Simulation summary

compound  symmetry  case  theory  result
rhombohedral Ga₂Al₂As₃Sb  R3m  on the lattice of Ga2Al2P3Sb  PET-MAD-S 1.6 (machine-learned potential)  modulus of rigidity (Hill average) 36.95 GPa; Hill Young's modulus E_H 97.32 GPa; elastic stiffness c11 143.9 GPa; elastic stiffness c12 63.33 GPa; elastic stiffness c13 55.14 GPa; elastic stiffness c33 162.7 GPa
rhombohedral Cr₃Te₄  R3̄  -  r²SCAN  enthalpy of formation -0.06 eV atom⁻¹